DFT results

With DFT (r2SCAN), we obtain for Y6C2AsSe3 (space group C2/m) a unscreened plasma energy of free electrons of 2.99 eV, a least unscreened plasma energy over polarisations of 2.56 eV, a lowest plasmon of 1.04 eV, a width of clear window above plasmon of 0.39 eV, a sunlight absorbed by an opaque piece of 68 % and a daylight through a 10 nm film of 50 %. With DFT (r2SCAN), we obtain for Au6Mg2Pd (space group C2/m, #12) a unscreened plasma energy of free electrons of 6.25 eV, a least unscreened plasma energy over polarisations of 5.90 eV, a plasmonic quality −ε1/ε2 at 633 nm of 1.2, a sunlight absorbed by an opaque piece of 27 %, a daylight through a 10 nm film of 37 % and a width of hyperbolic range of 0.00 eV.